Calculated properties

low-quartz SiO2 (0001) surface capped with F at 9.7 atoms per nm², etch step (*O)SiF3 + H2O(g) → *OH + SiF3(OH)(g) (H2O breaking the last Si-O back bond; once the site has reacted with 1 HF), supercell cross-section 1.44 nm² by r2SCAN+rVV10 (remark: not checked against measurements) => initial-state adsorption energy Ead (negative for binding) -0.35 eV, net energy change from isolated reactants to isolated products 0.25 eV, energy change on forming the adsorbed products from the separated reactants -0.33 eV, energy required to desorb the volatile reaction product 0.59 eV
H-saturated Si(100)-2×1 (two H per dimer, one on each Si), reaction Si-H* + LaCp3 → Si-La(C5H5)2* + CpH (ligand exchange on a hydrogen-ended surface), slab area 1.18 nm² per cell by RPBE//r2SCAN+rVV10 (remark: not checked against measurements) => reactant Ead (negative for exothermic adsorption) 0.48 eV, net energy change from isolated reactants to isolated products 1.27 eV, net energy change from isolated reactants to isolated products at the most favorable site examined 1.32 eV, pre-desorption reaction energy E_rxn (vs. separated reactants) 1.60 eV, ΔE for desorption of the volatile product -0.33 eV
β-phase Si3N4 (0001) surface functionalized with chlorine at 6.0 atoms/nm² and NH at 6.0 groups/nm², etch step (*N)SiCl3 + HCl(g) → *NH + SiCl4(g) (HCl breaking the last Si-N back bond; once the site has reacted with 2 HCl), supercell cross-section 1.50 nm² by r2SCAN+rVV10 (remark: not checked against measurements; includes the strain of a crowded layer) => initial-state adsorption energy Ead (negative for binding) -0.16 eV, net energy change from isolated reactants to isolated products -1.07 eV, energy change on forming the adsorbed products from the separated reactants -1.51 eV, energy required to desorb the volatile reaction product 0.44 eV
hydroxylated monoclinic HfO2(-111), with 2.3 terminal OH and 2.3 bridging OH per nm², reaction O-H* + SiH2(NHtBu)2 → O-SiH2(NHtBu)* + tBuNH2 (first ligand exchange), 1.31 nm² cell by RPBE//r2SCAN+rVV10 (remark: not checked against measurements; a more strongly bound state lies off this path; the gas binds more strongly elsewhere, from where a barrier would be higher) => reactant Ead (negative for exothermic adsorption) 0.33 eV
clean m-ZrO2(001), etch step SOCl2(g) → Cl (on 2 Zr) + SOCl (on 1 O and 2 Zr), with the surface's Zr-O parted (SOCl2 breaking its S-Cl bond), 1.07 nm^2 surface supercell by HSE06-D3(BJ)//r2SCAN+rVV10 (remark: not checked against measurements; the surface is metastable, as it has a lower form) => binding energy of the reactant on the surface before reaction (negative if bound) -1.44 eV, reaction energy relative to the separated reactants -3.57 eV
bare Ge(100), with buckled dimers (p(2×2)), reaction Zr(NMe2)4 → Zr(NMe2)3* + NMe2* (dissociative adsorption), 1.28 nm² cell by RPBE//r2SCAN+rVV10 (remark: not checked against measurements) => pre-reaction adsorption energy, negative when bound -0.16 eV, reaction energy from separated reactants to product 0.33 eV, energy of reaction from isolated reactants to product, at the best site identified 0.19 eV